{"formula": "KNaNpBr6", "sg": "P-31c", "xc": "r2SCAN+U", "formation energy from the elements [eV/atom]": -1.78}
{"formula": "Na2CuCoF6", "sg": "P21/c", "xc": "r2SCAN+U", "formation energy from the elements [eV/atom]": -2.47}
{"formula": "IrBi4", "sg": "I41/a", "xc": "r2SCAN+rVV10", "formation energy from the elements [eV/atom]": 0.08}
{"formula": "hexagonal PdAg6Au", "sg": "P-6m2", "xc": "r2SCAN", "formation energy from the elements [eV/atom]": -0.06}
{"formula": "Zr4CN", "sg": "Imma", "xc": "r2SCAN", "formation energy from the elements [eV/atom]": -1.03}
{"formula": "Tl4SIF", "sg": "P21/m", "xc": "r2SCAN+rVV10", "formation energy from the elements [eV/atom]": -0.89}
{"formula": "hexagonal LiNiGa", "sg": "P6_3/mmc", "xc": "r2SCAN", "formation energy from the elements [eV/atom]": -0.31}
{"formula": "tetragonal HfNi4Al8", "sg": "I4/mmm", "xc": "r2SCAN", "formation energy from the elements [eV/atom]": -0.58}
{"formula": "trigonal BaSrIn2Ge2", "sg": "P-3m1", "xc": "r2SCAN", "formation energy from the elements [eV/atom]": -0.58}
{"formula": "K3Pu2O7", "sg": "I4/mmm", "xc": "r2SCAN", "formation energy from the elements [eV/atom]": -2.56}
{"formula": "Pd9CuSn2", "sg": "P4/mmm", "xc": "r2SCAN", "formation energy from the elements [eV/atom]": -0.33}
{"formula": "tetragonal RhCu", "sg": "P4/nmm", "xc": "r2SCAN", "formation energy from the elements [eV/atom]": 0.04}
{"formula": "orthorhombic GaTeBr", "sg": "Cmc2_1", "xc": "r2SCAN+rVV10", "formation energy from the elements [eV/atom]": -0.67}
{"formula": "CoNi2Zn", "sg": "Cmmm", "xc": "r2SCAN", "formation energy from the elements [eV/atom]": -0.07}
{"formula": "cubic Fr2KScCl6", "sg": "Fm-3m", "xc": "r2SCAN+rVV10", "formation energy from the elements [eV/atom]": -2.47}
{"formula": "orthorhombic C5H3BrO2", "sg": "Pna2_1", "xc": "r2SCAN+rVV10", "formation energy from the elements [eV/atom]": -0.25}
{"formula": "tetragonal Ti3IrPd2", "sg": "P4/mmm", "xc": "r2SCAN", "formation energy from the elements [eV/atom]": -0.68}
{"formula": "trigonal Sr6N3HCl2", "sg": "P-3m1", "xc": "r2SCAN", "formation energy from the elements [eV/atom]": -1.37}
{"formula": "tetragonal neptunium antimonide", "sg": "P4/mmm", "xc": "r2SCAN+rVV10", "formation energy from the elements [eV/atom]": -0.72}
{"formula": "Sr4Fe3InO12", "sg": "Im-3m", "xc": "r2SCAN+U", "formation energy from the elements [eV/atom]": -2.21}
{"formula": "tetragonal LaNiRuGa2", "sg": "I-4m2", "xc": "r2SCAN", "formation energy from the elements [eV/atom]": -0.55}
{"formula": "monoclinic CdI2Cl8", "sg": "C2/c", "xc": "r2SCAN+rVV10", "formation energy from the elements [eV/atom]": -0.62}
{"formula": "monoclinic K2NpS3", "sg": "C2/m", "xc": "r2SCAN+rVV10", "formation energy from the elements [eV/atom]": -1.77}
{"formula": "HfZr2Zn2", "sg": "P4/mbm", "xc": "r2SCAN", "formation energy from the elements [eV/atom]": -0.18}
{"formula": "orthorhombic LaSc4S6", "sg": "Cmcm", "xc": "r2SCAN", "formation energy from the elements [eV/atom]": -2.25}
{"formula": "monoclinic RbFeSeS", "sg": "C2/m", "xc": "r2SCAN+rVV10", "formation energy from the elements [eV/atom]": -0.99}
{"formula": "ZrCrAs2", "sg": "P-3m1", "xc": "r2SCAN", "formation energy from the elements [eV/atom]": -0.85}
{"formula": "tetragonal tantalum digermanide", "sg": "P4/nmm", "xc": "r2SCAN", "formation energy from the elements [eV/atom]": -0.13}
{"formula": "triclinic TlNpH2Br8", "sg": "P-1", "xc": "r2SCAN+rVV10", "formation energy from the elements [eV/atom]": -0.90}
{"formula": "tetragonal LaPd6Au", "sg": "P4/mmm", "xc": "r2SCAN", "formation energy from the elements [eV/atom]": -0.43}
{"formula": "monoclinic TlCu3Br8", "sg": "Pm", "xc": "r2SCAN+U+rVV10", "formation energy from the elements [eV/atom]": -0.45}
{"formula": "monoclinic Ag4Al5", "sg": "C2/m", "xc": "r2SCAN", "formation energy from the elements [eV/atom]": 0.01}